We ran optB88-vdW on an atomically thin sheet of orthorhombic AuAsTe (Pca2₁, orthorhombic) (2-layer-thick film) and found that its ionization energy is 4.79 eV.

We ran r2SCAN meta-GGA on the (010) surface of BaVSn2F8 (P-1) (11.0 Å film) and found that its ionization energy is 3.19 eV.

When the (010) monoclinic Al₂Ga₃NP₄ surface (Cm, monoclinic) (thickness t = 3.7 Å) is calculated with rMS-RPBEl, the ionization energy is 5.90 eV.

When the (001) surface of ScSbO4 (P21/c) (7.9 Å film) is calculated with r2SCAN+D3(BJ), the ionization energy is 7.05 eV.

When the (010) triclinic NiY₆Br₁₀ surface (P1̄, triclinic) (thickness t = 8.1 Å) is calculated with r2SCAN meta-GGA, the ionization energy is 4.06 eV.

When a neutral Cl vacancy in a sheet of AsSeCl (36-atom cell) is calculated with HSE06 hybrid DFT (remark: doubtful), the ionization energy is 4.83 eV.

We ran r2SCAN meta-GGA on the (100) tetragonal Cs₂AsF₅ surface (I4mm, tetragonal) (thickness t = 16.5 Å) and found that its ionization energy is 6.35 eV.

When a (100)-oriented film of ZnSr₂PAs (ca. 14 Å thick, in the ordered crystal's own setting, outermost P sites occupied by N) is calculated with HSE06 hybrid DFT, the ionization energy is 2.95 eV.

We ran r2SCAN+D4 on the (112̄0) rhombohedral MgS₂ surface (R3̄m, rhombohedral) (thickness t = 9.8 Å) and found that its ionization energy is 5.18 eV.

When the (001) surface of BaWO4 (P21/m) (14.6 Å film) is calculated with SOGGA (remark: doubtful: the result may owe much to the strain of another method's geometry), the ionization energy is 5.79 eV.

When an atomically thin sheet of rhombohedral HfNa₂I₆ (R3̄, rhombohedral) (1-layer) is calculated with r2SCAN+D3(BJ), the ionization energy is 6.80 eV.

When the (100) orthorhombic NbAgSe₃ surface (Cmcm, orthorhombic) (thickness t = 6.9 Å) is calculated with r2SCAN meta-GGA, the ionization energy is 5.62 eV.